First-principles data

crystal	method	remark	migration barrier of the pair of substitutional W and a vacancy on Mo sites (along [1-10]) [eV]	migration barrier of the pair of substitutional W and a vacancy on Mo sites (along [22-1]) [eV]	migration barrier of the W interstitial or interstitialcy (along [1-10]) [eV]	migration barrier of the W interstitial or interstitialcy (along [22-1]) [eV]
W diffusion along the Σ9 (114)[1-10] symmetric tilt grain boundary in bcc Mo	r²SCAN	this method missed its lab check	1.41	1.41	1.00	1.11